OFR2 predicts that Ag$_{4}$CuIn$_{5}$ (P3m1) (remark: doubtful: it includes the strain energy of another functional's geometry) has a formation enthalpy of 0.07 eV per atom.